Calculated properties

1. HfO<sub>2</sub>(001) (monoclinic, aminated, 3.8 bridging NH<sub>2</sub> + 3.8 bridging OH per nm²), C atom (in C7H5CoO2; bonded to H, 2 C and Co; one of 5 alike) of reacted CoCp(CO)2 (turned into C7H7CoNO2 (with NH2 from the slab, on Hf)), adsorption density 0.95 nm⁻²: r2SCAN ΔSCF on r2SCAN+rVV10 geometries (remark: its lab check passed, but had no case like this; the surface is metastable, as it has a lower form; other products may be lower; less sure, as electrons probably drifted into a level that the hole pulls down) binding energy E<sub>b</sub> of the carbon 1s level with respect to the vacuum level of the surface without adsorbates (calibrated to one measured line) 289.13 eV